Computed values

- Mo2RhNi [Pmmm], neutral rhodium-site vacancy (VRh), supercell size: 32 atoms: HSE12 density of states within about 0.4 eV of the Fermi level 0.497 states/eV per atom
- CoPt2Cu [P4/mmm], (110) surface, film thickness 5.7 Å: DFT-LDA work function 5.31 eV
- AuNiSb [F-43m]: r2SCAN+SOC density of states within about 0.4 eV of the Fermi level 0.536 states/eV per atom
- LaGaSe2 [C2], neutral lanthanum-site vacancy (VLa), supercell size: 32 atoms, reference: pure elements: HSE06 hybrid DFT (remark: doubtful: it includes the strain energy of another functional's geometry) formation energy 5.99 eV
- B2 IrAl [Pm-3m], Mo substituting for Ir, 25% Mo: PBEsol+DMFT largest lasting moment of a d shell in the paramagnet 0.465 μB, largest instantaneous moment of a d shell 1.790 μB
- SrPb4Se5 [Immm], (010) surface, 9.2 Å film: HSEsol calculated smallest direct gap 1.597 eV
- YLuO3 [Cm], Ti substituting for Lu (site 2 of 3), 1 in 6: HSE06 hybrid DFT lattice constant a 13.80 Å, lattice constant b 3.424 Å, lattice constant c 8.428 Å, mean distance from the doped site to its 6 nearest neighbours 2.157 Å, change in volume per atom -1.608 %
- HfTiIr2Co2Zn2 [P-4m2], neutral Co vacancy, 32-atom cell, from the pure elements: r2SCAN meta-GGA formation energy 0.99 eV
- Ru2PtAl3 [P4/mmm]: PET-OMat-S (machine-learned potential) volume 13.8 Å³ per atom
- TaMo2ReSe8 [Pmm2]: HSE06 hybrid DFT density of states within about 0.4 eV of the Fermi level 0.256 states/eV per atom, spin polarisation near the Fermi level 5.25 %, largest spin moment on one atom 0.406 μB
- Ba2Pd6SnSb [C2/m], neutral palladium-site vacancy (VPd) (site 1 of 2), supercell size: 30 atoms, reference: pure elements: GAM (remark: doubtful: it includes the strain energy of another functional's geometry) formation energy 0.48 eV
- germanium(IV) sulfide [Fdd2], (100) surface, film thickness 6.4 Å: HSE06 hybrid DFT electron affinity 3.86 eV